| Compound | Space group | System | Theory | Result |
|---|---|---|---|---|
| orthorhombic PtPdSi2 | Pmn21, No. 31 | biaxially strained by -0.8% in the (001) plane | DFT (LDA) | distance from platinum to the furthest atom in its first coordination sphere 2.884 Å; strain along the (001) plane normal 0.823 % |
| monoclinic IrPt | C2/m, No. 12 | under 4 GPa | DFT (PBE) | distance from platinum to the furthest atom in its first coordination sphere 2.797 Å; ΔV/V -1.307 % |
| orthorhombic Ir7Pt | Cmmm, No. 65 | biaxially strained by -2.4% in the (010) plane | DFT (r2SCAN) | distance from platinum to the furthest atom in its first coordination sphere 2.734 Å; strain along the (010) plane normal 2.097 % |
| monoclinic PtNiGeSi | Pm, No. 6 | uniaxial strain ε = -0.75% along [010] | DFT (PBE) | distance from platinum to the furthest atom in its first coordination sphere 3.110 Å; mean transverse normal strain 0.324 % |
| Fe9Pt2Ge | Cmmm | -0.5% uniaxial strain along [100] | DFT (PBE) | distance from platinum to the furthest atom in its first coordination sphere 2.656 Å; mean transverse normal strain 0.189 % |
| monoclinic Pt2PdNiSi4 | Pm, No. 6 | under 8 GPa | DFT (PBE) | distance from platinum to the furthest atom in its first coordination sphere 2.853 Å; ΔV/V -4.221 % |
| orthorhombic Co3Pt2Cu3Al8 | Pmm2, No. 25 | - | DFT (PBEsol) | distance from platinum to the furthest atom in its first coordination sphere 3.183 Å |
| orthorhombic Pt2GeSi | Pmc21, No. 26 | uniaxial strain ε = -0.8% along [100] | DFT (PBEsol) | distance from platinum to the furthest atom in its first coordination sphere 2.952 Å; mean transverse normal strain 0.291 % |
| CoPt3Ni4Si8 | Cm | -1.5% uniaxial strain along [001] | DFT (PBEsol) | distance from platinum to the furthest atom in its first coordination sphere 2.851 Å; mean transverse normal strain 0.498 % |
| monoclinic Sr2PtPd3As4 | Cm, No. 8 | biaxially strained by +1.2% in the (001) plane | DFT (PBE) | distance from platinum to the furthest atom in its first coordination sphere 2.624 Å; strain along the (001) plane normal -0.981 % |
| orthorhombic Cu2CoPtAl4 | Cmmm, No. 65 | - | DFT (PBEsol) | distance from platinum to the furthest atom in its first coordination sphere 2.964 Å |
| monoclinic TiPtTe4 | P2/m, No. 10 | under 4 GPa | PBE+D3(BJ) | distance from platinum to the furthest atom in its first coordination sphere 2.749 Å; ΔV/V -6.338 % |
| MnFePtNi | Pmmm | -0.8% biaxial strain in the (001) plane | DFT (PBEsol) | distance from platinum to the furthest atom in its first coordination sphere 2.596 Å; strain along the (001) plane normal 0.787 % |
| orthorhombic FeCo5Pt6 | Cmmm, No. 65 | biaxially strained by -1.5% in the (001) plane | DFT (PBE) | distance from platinum to the furthest atom in its first coordination sphere 2.722 Å; strain along the (001) plane normal 1.085 % |
| orthorhombic Sc2Pt3Si2 | Pbam, No. 55 | - | DFT (PBE) | distance from platinum to the furthest atom in its first coordination sphere 2.562 Å |
| orthorhombic Pt5Al3 | Pbam, No. 55 | biaxially strained by +2.4% in the (001) plane | DFT (PBEsol) | distance from platinum to the furthest atom in its first coordination sphere 3.354 Å; strain along the (001) plane normal -2.732 % |
| orthorhombic Pt4GeSi3 | Cmc21, No. 36 | biaxially strained by +0.5% in the (001) plane | DFT (r2SCAN) | distance from platinum to the furthest atom in its first coordination sphere 3.052 Å; strain along the (001) plane normal -0.496 % |
| orthorhombic FePtPdNi | Pmmm, No. 47 | - | DFT (PBEsol) | distance from platinum to the furthest atom in its first coordination sphere 2.689 Å |
| PtPdTe4 | P2/m | +2% biaxial strain in the (001) plane | DFT (PBEsol) | distance from platinum to the furthest atom in its first coordination sphere 2.711 Å; strain along the (001) plane normal -1.482 % |